Computed values

formula	space group	system	theory	remark	result
cesium tetrafluoroarsenate(III)	C2	-	LDA	doubtful: it relaxed to a cell whose proportions differ from the given one's by over 8%	electron effective mass 1.90 m_e
Mg2Hg2STe3	R3m	-	SevenNet-l3i5 (machine-learned potential)	-	formation energy -0.53 eV/atom
Zr4TiC2Se	P-6m2	-	HSE06	-	density of states within about 0.2 eV of the Fermi level 0.371 states/eV per atom
Ge5MoRh4	P4/mmm	-	PBEsol	-	lowest optical phonon at the zone centre (negative if imaginary) 39.67 cm⁻¹
ordered Ga0.5In0.5P0.5As0.5	I-4m2	-	PBEsol0	doubtful: it includes the strain energy of another functional's geometry	energy relative to the Pmm2 order 11.01 meV/atom
Sr10N4SeS3	P1	-	r²SCAN	-	volume 25.5 Å³/atom
AuAg	P21/m	on the lattice of AuIn	PBEsol	-	mean distance to the nearest neighbour 2.809 Å; mean distance from the Ag site to its 7 nearest neighbours 2.925 Å
ordered ZnSiSb0.5P0.5As	C2	-	PET-OMAD-S (machine-learned potential)	-	lowest optical phonon at the zone centre (negative if imaginary) 72.45 cm⁻¹